First-principles data

a slab model of the antipolar orthorhombic Pbca ZrO2 (100) surface (free-standing, 6 cation layers) (hkl for a 10.1 × 5.3 × 5.1 Å cell, 2 O_ads (peroxo) per 27 Å² cell per side) was studied in HSE06 on r²SCAN+rVV10 geometries (remark: not checked against measurements), where its surface formation energy (mean of both faces, relative to the crystal and free O2 at 0 K) equals 2.08 J m-2, its E_form from bulk monoclinic P21/c and free molecular O2 at 0 K equals 633.8 meV per cation, its total energy of the corresponding bulk phase relative to the bulk m-phase (P21/c) equals 55.1 meV per cation, its ΔE per O added as peroxide (from bare film + O2, ΔE < 0 favourable) equals 0.273 eV, its magnitude of the vacuum-level offset between the two faces equals 0.00 eV and its change in ionization potential relative to the bare film (from the bulk VBM, averaged over both surfaces) equals 1.83 eV.

an M-phase (P21/c) Hf0.5Zr0.5O2 (101) film with 8 layers of metal ions and vacuum on both sides (clean surfaces, Hf and Zr occupying alternate lattice planes) was studied in LDA on r²SCAN+rVV10 geometries (remark: not checked against measurements), where its surface formation energy (mean of both faces) equals 1.92 J m-2, its energy with respect to the bulk monoclinic (P21/c) phase equals 615.7 meV per cation and its magnitude of the vacuum-level offset between the two faces equals 0.01 eV.

a free-standing (210) film of 8 cation layers cut from antipolar orthorhombic (Pbca) HfO2 (indexed on a 10.0 × 5.2 × 5.0 Å cell, bare) was studied in r²SCAN on r²SCAN+rVV10 geometries (remark: not checked against measurements), where its surface formation energy (mean of both faces) equals 1.80 J m-2, its energy with respect to the bulk monoclinic (P21/c) phase equals 556.3 meV per cation, its total energy of the corresponding bulk phase relative to the bulk m-phase (P21/c) equals 44.1 meV per cation and its magnitude of the vacuum-level offset between the two faces equals 0.00 eV.